First-principles data

compound  symmetry  theory  remark  result
Y₆O₅F₈  P2₁/c  DFT (r2SCAN)  -  average electron effective mass 2.40 mₑ
Sc₁₂MoC₇  R3̄  DFT (r2SCAN)  -  bare plasma frequency ωpl 1.63 eV; rms electron group velocity at EF 1.83 ×10⁵ m/s; ρ·λ 37.0 ×10⁻¹⁶ Ω m²; lowest Drude plasma frequency 1.62 eV; ħω_p (max) 1.64 eV; ρλ product along the best axis 36.8 ×10⁻¹⁶ Ω m²
C₁₆H₁₄CoN₄O₂S₂  P1̄  r2SCAN+rVV10  -  incompressibility 14 GPa
PtSi₃P₂  P1  DFT (r2SCAN)  -  density-of-states mass of conduction electrons 0.37 mₑ; electron effective density of states (Nc) at 300 K 5.7e+18 per cm³; energy of the next conduction band above the lowest one 0.69 eV; mh 0.36 mₑ; DOS effective mass m*_DOS (holes) 0.65 mₑ; effective DOS Nv (T = 300 K) 1.3e+19 per cm³
Hf₂Zn₂Al  P4/mbm  DFT (r2SCAN)  -  unscreened free-electron (Drude) plasma energy 3.49 eV; minimum unscreened ħω_p over polarizations 3.26 eV; lowest plasmon energy ħω_pl 15.91 eV; −ε′/ε″ (633 nm) 0.05; solar absorptance αs (opaque) 44 %; T_lum (film thickness 10 nm) 23 %
Sr7Sn3N2  Cmmm  DFT (r2SCAN)  metallic, and in good metals electrons carry most of the heat  K/μ 1.32; longitudinal wave speed cL 4.15 km s⁻¹; vt 2.55 km s⁻¹; average sound speed v_avg 2.81 km s⁻¹; Debye characteristic temperature 272 K; amorphous limit of the lattice thermal conductivity 0.54 W/(m·K)
Zr₂RhGe₂  P4/mbm  DFT (r2SCAN)  -  real part of the dielectric constant at a wavelength of 633 nm 11; imaginary part of the dielectric function at 633 nm 19
Mn₂PtSb₆  P3̄1m  DFT (r2SCAN)  -  ρ × λ (worst axis) 39.0 ×10⁻¹⁶ Ω m²